Within HSE06, a slab cut parallel to the (010) plane of Mn2Ag2AlS6 (about 10 Å thick (on the ordered crystal's own axes), with Te for the outermost S) is found to have a highest spin magnetic moment among all atomic sites of 3.453 Bohr magnetons. Within HSE12s, a (001) slab of WTi3O8 (Immm) (10.0 Å film) is found to have a highest spin magnetic moment among all atomic sites of 1.165 Bohr magnetons. Re substituting for Ga in InGaZnO4 (R3m) (1 in 4) was studied in optB88-vdW (remark: doubtful: differences from other cells or methods may come from unequal k-meshes, smearings or other settings), where its highest spin magnetic moment among all atomic sites equals 2.721 Bohr magnetons. Within r2SCAN, a (101) slab of AmOCl (P4/nmm) (13.6 Å film) is found to have a highest spin magnetic moment among all atomic sites of 5.466 Bohr magnetons. Within r2SCAN, V2Ti2O7 (P-1) is found to have a highest spin magnetic moment among all atomic sites of 1.514 Bohr magnetons. Within r2SCAN+rVV10, MoBr4 (C2/m) is found to have a highest spin magnetic moment among all atomic sites of 0.823 Bohr magnetons. Within r2SCAN+rVV10, a (010) slab of Ag2MnCr2S6 (C2/m) (15.4 Å film) is found to have a highest spin magnetic moment among all atomic sites of 3.302 Bohr magnetons. Bi at the Mo position (Bi_Mo) in MoO3-II (25% Bi) was studied in r2SCAN (remark: doubtful: differences from other cells or methods may come from unequal k-meshes, smearings or other settings), where its highest spin magnetic moment among all atomic sites equals 0.559 Bohr magnetons.